Computed values

| formula | symmetry | case | method | remark | surface energy [J/m^2] |
|---|---|---|---|---|---|
| Zr2Ti3Si4 (010) surface | P21/c, No. 14 | 13.5 Å film | r2SCAN+SOC | doubtful: it includes the strain energy of another functional's geometry | 2.47 |
| Zr2BN (001) surface | Cmcm, No. 63 | 12.7 Å film | GGA-PBEsol | - | 2.78 |